Calculated properties

Ti7C2N5 [C2/m, No. 12] by TPSS => calculated band-gap energy 0.00 eV
Co3Ga2Ge [Cmmm, No. 65], ferromagnetic order by DFT (PBEsol) => calculated band-gap energy 0.00 eV
ZrPt3Ge2Si2 [Pm, No. 6] by SG4 => calculated band-gap energy 0.00 eV
PdS2Br6 [P-1, No. 2], at a pressure of 2 GPa by TASK => calculated band-gap energy 1.15 eV
YTiH6 [Fm-3m, No. 225] by DFT (PBEsol) => calculated band-gap energy 0.00 eV
La2AlO2 [I4/mmm, No. 139] by r2SCAN meta-GGA => calculated band-gap energy 0.00 eV
CdGa4P4Se [R3m], on the lattice of CdIn4P4Se by HSE06 hybrid DFT => calculated band-gap energy 0.73 eV
Zn2SbTi3O8 [R-3m], on the lattice of Zn2SbNi3O8 by rev-vdW-DF2 => calculated band-gap energy 0.00 eV